DFT results

Formula & Space group & Theory & one-shot GW bandgap before subtracting the exciton binding energy [eV] \\
\hline
K$_2$Sn$_2$S$_5$ & C2/c, no. 15 & G₀W₀@r2SCAN, before the exciton & 2.78 \\
triclinic Ca2TiSnGe2O10 & P-1 & G₀W₀@r2SCAN, before the exciton & 5.67 \\
ZrGe$_2$O$_6$ & P-31m, no. 162 & G₀W₀@r2SCAN, before the exciton & 5.89 \\
delta-SrSiO$_3$ & - & G₀W₀@r2SCAN, before the exciton & 7.56 \\
Mg$_2$GaSbN$_4$ & Pc, no. 7 & G₀W₀@r2SCAN, before the exciton & 3.26 \\
ZrGeO$_4$ & I4$_1$/a, no. 88 & G₀W₀@r2SCAN, before the exciton & 6.33 \\
SrTe$_2$ & Pa-3, no. 205 & G₀W₀@r2SCAN, before the exciton & 3.15 \\
La$_2$Te$_2$S & Cmc2$_1$, no. 36 & G₀W₀@r2SCAN, before the exciton & 2.32 \\
C7H4OClF & P21/c & G₀W₀@r2SCAN, before the exciton & 5.94 \\
R-Nb$_2$O$_5$ & - & G₀W₀@r2SCAN, before the exciton & 4.26 \\
Li4Ca(BO3)2 & Pnnm & G₀W₀@r2SCAN, before the exciton & 8.21 \\
Ag$_2$MgScF$_7$ & Imm2, no. 44 & G₀W₀@r2SCAN, before the exciton & 5.65 \\
Na$_8$Al$_6$Si$_6$O$_{25}$ & R3, no. 146 & G₀W₀@r2SCAN, before the exciton & 4.68 \\
Mg$_2$ZnTe$_3$ & Cmc2$_1$, no. 36 & G₀W₀@r2SCAN, before the exciton & 3.63 \\
ordered Ba$_{0.2}$Sr$_{0.8}$O & C2/m, no. 12 & G₀W₀@r2SCAN, before the exciton & 5.12 \\
ordered Mg$_{0.5}$Zn$_{0.5}$S & P-4m2, no. 115 & G₀W₀@r2SCAN, before the exciton & 4.43 \\